Simulation summary

PBE0-1/3 run on monoclinic Na₂BaSrB₂O₆ (No. 12), C2/m order with 60% unlike pairs (remark: doubtful: it includes the strain energy of another functional's geometry) finished: ΔE relative to the Cm configuration = -2.192 meV/atom
hybrid DFT (HSE06) run on triclinic ZrTi₂Pt₂NiGe₃ (No. 1), P1 order with 56% unlike pairs finished: ΔE relative to the Cm configuration = -3.993 meV/atom
hybrid DFT (HSE06) run on ZrTa3Pt2Ge4 (P1), P1 order with 50% unlike pairs (remark: doubtful: it includes the strain energy of another functional's geometry) finished: ΔE relative to the Cm configuration = 16.68 meV/atom
DFT (r2SCAN) run on monoclinic CoRuCu₁₀ (No. 8), Imm2 order (remark: doubtful) finished: ΔE relative to the Cm configuration = -4.401 meV/atom
HSEsol run on triclinic Co₂PdPtNi₅ (No. 2), P-1 order with 100% unlike pairs (remark: doubtful: it includes the strain energy of another functional's geometry) finished: ΔE relative to the Cm configuration = -4.698 meV/atom
ωB97X run on triclinic Ba₂Sr₂SnS₅ (No. 1), P1 order with 44% unlike pairs (remark: doubtful: it includes the strain energy of another functional's geometry) finished: ΔE relative to the Cm configuration = -18.79 meV/atom
DFT (LDA) run on Sn3Ge3SeS3Te2 (P1), P1 order with 38% unlike pairs (remark: doubtful: it includes the strain energy of another functional's geometry) finished: ΔE relative to the Cm configuration = -1.760 meV/atom
vdW-DF-cx run on triclinic SrVSbO₆ (No. 2), P-1 order with 67% unlike pairs (remark: doubtful: it includes the strain energy of another functional's geometry) finished: ΔE relative to the Cm configuration = -7.297 meV/atom
DFT (PBEsol) run on orthorhombic K₂CdGeSe₃S (No. 35) finished: ΔE relative to the Cm configuration = 0.218 meV/atom
hybrid DFT (HSE06) run on HfTaNbWSi2 (Amm2) (remark: doubtful: it includes the strain energy of another functional's geometry) finished: ΔE relative to the Cm configuration = 0.472 meV/atom
hybrid DFT (HSE06) run on monoclinic BeZnSe₂ (No. 6) finished: ΔE relative to the Cm configuration = 9.119 meV/atom
vdW-DF2 run on monoclinic Cu₂HgPbS₃Se (No. 9) (remark: doubtful: it includes the strain energy of another functional's geometry) finished: ΔE relative to the Cm configuration = -3.125 meV/atom